Simulation summary

Na4Zr4In3N2 (space group P3m1) was studied in r²SCAN+rVV10, where its shear modulus G equals 17 GPa and its Young's modulus equals 46 GPa.

Within DFT (r2SCAN), PtTcP₈F₂₄ (space group P4̄3m, #215) (remark: the magnetic order is undecided) is found to have a net magnetic moment μ of 0.09 μB per atom.

Sr₄Al₆O₁₃ (space group I4̄3m, #217) was studied in hybrid DFT (HSE06), where its calculated energy band gap equals 4.92 eV.

CaThGeTe (space group P4/mmm) was studied in r²SCAN+rVV10, where its net magnetic moment μ equals 0.00 μB per atom.

Within r²SCAN+rVV10, CsNaHf₂Ta₃₂Bi₄ (space group P4/mmm, #123) is found to have an average volume per atom of 19.8 Å^3/atom.

PbPtF₆ (space group R3̄, #148) was studied in r²SCAN+rVV10, where its bulk modulus equals 65 GPa.

Within DFT (r2SCAN), Y₅InAs₄ (space group Cmcm, #63) is found to have a bulk modulus of 76 GPa.

Li₃SbSe₄ (space group Pmn2₁, #31) was studied in r²SCAN+rVV10, where its average volume per atom equals 25.0 Å^3/atom.

Within DFT (r2SCAN), Zr₃Ge₂O₁₀ (space group I4₁/a, #88) is found to have a net magnetic moment μ of 0.00 μB per atom.

ZrMoN₂ (space group P6₃/mmc, #194) was studied in DFT (r2SCAN), where its average volume per atom equals 10.9 Å^3/atom.

Within DFT (r2SCAN), the (2 1 0) surface of Ba₂RuTaO₆ (space group Fm3̄m, #225) is found to have a workfunction of 2.84 eV.

ZnV₂O₆ (space group Ccce, #68) was studied in r²SCAN+rVV10, where its crystallographic density D_x equals 4.19 g cm⁻³, its decomposition energy ΔE_d (compound minus competing phases) equals 120 meV per atom and its cohesive energy of the solid equals 5.44 eV per atom. When ZnV2O6 (C2) is measured, the density is 4350 kg/m³.

Within DFT (r2SCAN), the (100) surface of Zr3TeO8 (space group P21/c) is found to have a surface energy σ of 0.09 J/m2.

Within hybrid DFT (HSE06), La₂Se₃ (space group Pnma, #62) is found to have a calculated lowest direct bandgap of 1.13 eV and a calculated energy gap including spin-orbit interaction of 1.05 eV. In experiments on La2Se3 (I-43d), the band gap is 2.3 eV.

InSbSe₂ (space group R3̄m, #166) was studied in r²SCAN+rVV10, where its average volume per atom equals 26.6 Å^3/atom.

Within DFT (r2SCAN), CsThIr₄Ge₄ (space group P4/mmm, #123) is found to have a shear modulus G of 44 GPa and a Young's modulus of 108 GPa.

Within PBE0, ZnBeF₄ (space group I4₁/amd, #141) is found to have a calculated energy band gap of 8.89 eV.

Within DFT (r2SCAN), La2ThO5 (space group R-3m) is found to have an average volume per atom of 15.8 Å^3/atom.

Within DFT (r2SCAN), the (10-14) surface of Ti3Fe5Ge2 (space group R-3m) (no spin) (remark: may be polar) is found to have a surface energy σ of 3.17 J/m2.

Sr4Ca2CuNi4O15 (space group C2) was studied in DFT (r2SCAN), where its enthalpy of formation equals -2.03 eV per atom.

Within DFT (r2SCAN), Sc₂HfZrCN₃ (space group R3m, #160) is found to have an enthalpy of formation of -1.88 eV per atom.

Within r²SCAN+rVV10, BaLa11Sb4Te8 (space group P4/mmm) is found to have a shear modulus G of 29 GPa and a Young's modulus of 75 GPa.

The (1 5 0) surface of TaNb₂B₄ (space group Immm, #71) was studied in DFT (r2SCAN), where its workfunction equals 4.50 eV.

Ba₂BiRhO₅ (space group Cmcm, #63) was studied in r²SCAN+rVV10, where its enthalpy of formation equals -1.97 eV per atom.